Computed values

Formula; Symmetry; Case; Functional; Remark; Result
Cd4SnSe5; I4/mmm; -; DFT (PBEsol); -; cell volume per atom 23 Å³ per atom
MgGeAs2; Pna2_1; -; SevenNet-l3i5 (machine-learned potential); -; E_form -0.3 eV/atom
TiMoN2; P-3m1; -; revPBE; -; mean Fermi velocity ⟨vF⟩ 3.655 10⁵ m/s
LuAlSe3; C2/m; -; DFT (PBE); -; CBM effective mass 0.53 m0
HgF; I4/mmm; -; HSE06@PBE; -; calculated lowest direct bandgap 3.412 eV
SnGe; C2/m; +1.5% biaxial strain in the (001) plane; PET-OMAD-S (machine-learned potential); -; "strain energy Es 3.132 meV/atom; mean in-plane normal stress in the tension-positive convention 1.450 GPa"
ordered In0.25Ga0.25Al0.5N; Cm; +2.4% uniaxial strain along [010], other dimensions held; DFT (PBEsol); -; low-frequency dielectric constant 11
YScB4N6; Cm; -; PET-OMAD-S (machine-learned potential); -; cell volume per atom 8 Å³ per atom
ordered Mg0.5Hg0.5Se; P3m1; -; HSE06 hybrid DFT; -; calculated band gap 1.2 eV
SrNbO3; Cmcm; at 5 GPa; r2SCAN meta-GGA; -; "density of states N(E) averaged over approximately EF ± 0.2 eV 0.280 states/eV per atom; relative enthalpy ΔH vs. the Pm-3m polymorph 112.0 meV/atom"
PbPdS2; Imma; at 4 GPa; PET-MAD-S 1.6 (machine-learned potential); -; cell volume per atom 21 Å³ per atom
ordered Cd0.2Hg0.8S; Imm2; -; r2SCAN meta-GGA; -; "G_VRH 15.05 GPa; modulus of elasticity (Hill average) 41.62 GPa; Voigt-Reuss-Hill Poisson ratio ν_VRH 0.382; polycrystalline longitudinal elastic wave velocity vl 3.394 km/s; transverse acoustic velocity vT in polycrystalline form 1.481 km/s; elastic Debye temperature θD 168.1 K"
ordered Cd0.5Hg0.5Se0.5Te0.5; Pmm2; -; DFT (PBEsol); -; calculated band gap 0.0 eV
Cd6SSe3Te2; P3m1; -; DFT (PBEsol); doubtful: the gap is so narrow that the bands may be crossed or inverted; calculated lowest direct bandgap 0.028 eV
Au4PbSnP4; Amm2; -; DFT (PBEsol); doubtful: it includes the strain energy of another functional's geometry; E_form -0.1 eV/atom
ordered Hf0.5Ti0.5S0.5Se1.5; P3m1; -; r2SCAN meta-GGA; doubtful; density of states N(E) averaged over approximately EF ± 0.2 eV 0.107 states/eV per atom
ordered GaTe0.25Se0.25S0.5; P3m1; -1% biaxial strain in the (0001) plane; DFT-LDA; -; cell volume per atom 23 Å³ per atom
CoNiAl2; P2/m; -; MEAM (force field); -; cell volume per atom 12 Å³ per atom
GaVS2Se2; P-4m2; -; vdW-DF-cx; -; "density of states N(E) averaged over approximately EF ± 0.2 eV 0.494 states/eV per atom; spin polarization near the Fermi level 59.89 %; highest spin magnetic moment among all atomic sites 1.052 μ_B"
Fe2CoPdB2; Cm; -; SevenNet-0 (machine-learned potential); -; cell volume per atom 10 Å³ per atom
V3GeN; Cmcm; at 2.5 GPa; DFT (PBEsol); -; cell volume per atom 11 Å³ per atom
CuYS2; Pnma; on the lattice of CuSbS2; PBE+D3(BJ); -; calculated band gap 0.9 eV
MnFeNi2; Pmmm; -1.2% uniaxial strain along [001]; DFT (PBE); -; "distance from Ni to its farthest first-shell neighbor 2.648 angstrom; average transverse strain 0.340 %"
CdZn2Te3; I-4m2; +4.5% shear strain between [001] and [110]; Stillinger-Weber (force field); -; "strain energy Es 4.299 meV/atom; shear stress 1.066 GPa"